DFT results

## ordered Al0.5In0.5N (space group P-4m2)
LDA results
remark: doubtful: it includes the strain energy of another functional's geometry
mixing energy relative to AlN and InN in the F-43m structure: 49.39 meV/atom

## ordered Al0.75In0.25N (space group P-43m)
PBEsol0 results
remark: doubtful: it includes the strain energy of another functional's geometry
mixing energy relative to AlN and InN in the F-43m structure: 52.13 meV/atom

## ordered Al0.25In0.75N (space group P-43m)
PET-MAD-S 1.6 (machine-learned potential) results
mixing energy relative to AlN and InN in the F-43m structure: 37.97 meV/atom